First-principles data

Within r²SCAN, TiMo4Al [C2/m] is found to have an ε_2 at 3 eV excluding the intraband (Drude) term of 25 and an ε_2 at 5 eV excluding the intraband (Drude) term of 14.